First-principles data

1. Cu2InAlS2TeSe [P1], 2 + 2 superlattice: r²SCAN average distance d_avg from Te to the 4 nearest atoms 2.629 Å